Within r2SCAN+U+rVV10, the (0001) surface of CuTcO4 (P63mc) (remark: may be polar) is found to have a surface energy of 0.33 J/m². Within r2SCAN+rVV10, Br6 K3 Sc1 (No. 148) is found to have a shear modulus of 5 GPa and a Young's modulus of 14 GPa.